First-principles data

Q: What does HSE06-D3(BJ)//r2SCAN+rVV10 with a CCSD(T) cluster correction give for the etch step (*O)3SiF + H2O(g) + H2O(g) → (*O)2SiF(OH) + *OH + H2O(g) (H2O breaking the Si-O back bond, with a second H2O as the proton's relay) on amorphous SiO2 with 4.1 OH per nm² (at the Si that starts bonded to F at 1.58, O at 1.60, O at 1.61 and O at 1.63 Å, whose 1.61 Å bond breaks, 1.45 nm² cell) (remark: not checked against measurements; one patch of a glass that a learned potential made; one site of one small amorphous model; the reference surface relaxed to a lower form; the surface is metastable, as it has a lower form)?
A: The ΔE_ads of the co-adsorbed reactant pair (negative if favorable) is -1.11 eV.

Task: estimate the RPBE//r2SCAN+rVV10 result for the etch step (*N)SiF3 + HF(g) + NH3(g) → *NH + NH3(g) + SiF4(g) (HF breaking the last Si-N back bond, with NH3 as the proton's relay; once the site has reacted with 2 HF; the site also has a dative bond to *NH2) on amorphous Si3N4 slab bearing 4.3 NH2 and 4.3 NH per square nanometer of surface (scission of the 1.73 Å bond at five-coordinate Si, initially bound to F (1.61, 1.61, 1.63 Å) and N (1.73, 2.15 Å), 1.16 nm² cell) (remark: not checked against measurements; one patch of a glass that a learned potential made; one site of one small amorphous model; the surface is metastable, as it has a lower form).
Answer: ΔE_ads of the co-adsorbed reactant pair (negative if favorable) -0.68 eV

Task: estimate the RPBE//r2SCAN+rVV10 result for the etch step (*Si)SiCl3 + HF(g) + H2O(g) → *SiH + H2O(g) + SiCl3F(g) (HF breaking the last Si-Si back bond, with H2O as the proton's relay) on Si(111) with one H on each top Si atom (A = 1.15 nm² per surface cell) (remark: not checked against measurements).
Answer: pre-reaction coadsorption energy of both molecules, negative when bound -0.25 eV, E_rxn, isolated reactants to isolated products -1.42 eV, ΔE_rxn (separated reactants → adsorbed products, before desorption) -1.23 eV and co-desorption energy of the two gaseous products -0.19 eV